First-principles data

BiCd24Be7Se32 (P-43m)
functional: HSE06
theoretical band gap: 0.00 eV